First-principles data

crystal; space group; functional; calculated min. direct gap [eV]
Sr2SiB2O7; P-421m; DFT (r2SCAN); 5.98